Calculated properties

At the DFT-r2SCAN level, Ca5Mg2Zn (space group Pbam) shows an unscreened plasma energy of the conduction electrons of 2.82 eV, a minimum unscreened plasma energy over polarizations of 2.76 eV, a lowest-energy plasmon of 9.67 eV, a plasmonic figure of merit −ε′/ε″ at 633 nm of 1.6, a solar energy absorption of an opaque layer of 26 % and a light transmittance τ_v of a 10 nm layer of 54 %. According to DFT-r2SCAN, Ru4CaP12 skutterudite has a Fermi-level density of states of 0.20 per eV per atom. According to DFT-r2SCAN, Al7Cu2Rh (space group #128) has a mean Bader basin volume V_Bader of Rh of 37.5 Å3, a mean Bader basin volume V_Bader of Cu of 20.3 Å3 and a mean Bader basin volume V_Bader of Al of 10.2 Å3. At the DFT-HSE06 level, MgB2O7H6 (space group #86) shows a calculated E_g^dir of 7.67 eV and a calculated E_g^SOC of 7.60 eV. At the DFT-r2SCAN level, Pd6Au2Si (space group Amm2) shows a maximum ρλ over the transport axes of 20.8 ×10⁻¹⁶ Ω m². At the DFT-r2SCAN level, PtNi4Ta (space group #216) shows a plasma frequency of 3.28 eV, a r.m.s. Fermi speed of 3.02 ×10⁵ m/s, a product of resistivity and mean free path of 14.7 ×10⁻¹⁶ Ω m² and a degree of spin polarization of the current of -24 %. At the DFT-r2SCAN level, Ga2CoZr2 (space group #12) shows an E_f of -0.55 eV per atom. At the DFT-HSE06 level, PbPF6Br (space group #1) shows a calculated E_g^dir of 4.78 eV, a calculated E_g^SOC of 3.62 eV and a calculated direct band gap with SOC of 3.95 eV. At the DFT-r2SCAN level, Al2Pt3Sr3 (space group #62) shows a maximum ρλ over the transport axes of 65.6 ×10⁻¹⁶ Ω m². At the DFT-r2SCAN level, Pd8Mg2Sb (space group #12) shows an imaginary part of the interband dielectric function at 3 eV of 9.8 and an imaginary part of the interband dielectric function at 5 eV of 5.7. At the r²SCAN+rVV10 level, LuTlTe2 (space group #166) shows an average partial charge on thallium by Bader partitioning of 0.50 e, an average partial charge on lutetium by Bader partitioning of 1.80 e and an average partial charge on tellurium by Bader partitioning of -1.15 e. At the DFT-r2SCAN level, NiCo3Sc4 (space group #123) shows a plasma frequency of 4.55 eV, a r.m.s. Fermi speed of 5.92 ×10⁵ m/s, a product of resistivity and mean free path of 14.7 ×10⁻¹⁶ Ω m², a lowest plasma frequency ω_p of 4.51 eV, a maximum plasma frequency of 4.57 eV and a product of resistivity and electron mean free path along the most favourable axis of 14.6 ×10⁻¹⁶ Ω m². At the DFT-r2SCAN level, AlPt6Ta (space group #123) shows an average partial charge on tantalum by Bader partitioning of 1.89 e, an average partial charge on platinum by Bader partitioning of -0.66 e and an average partial charge on aluminum by Bader partitioning of 2.07 e. According to DFT-r2SCAN, RhCoMnSb (space group #216) has a Mn 3d electron count per atom (filled states) of 5.6, a DOS-weighted average of E − E_F over occupied Mn 3d states of -3.11 eV, a Co 3d electron count per atom (filled states) of 7.9, a DOS-weighted average of E − E_F over occupied Co 3d states of -2.55 eV, a Rh 4d electron count per atom (filled states) of 8.6 and a DOS-weighted average of E − E_F over occupied Rh 4d states of -3.31 eV. According to DFT-r2SCAN, NbTa5C6 (space group #12) has a K_0 of 335 GPa. According to DFT-r2SCAN, HfBiSrKO6 (space group #216) has a hull distance of 22 meV atom⁻¹, a cohesive energy per atom of 5.28 eV per atom, a ρ_calc of 7.17 g/cm3 and a formation energy with SOC of -2.399 eV per atom.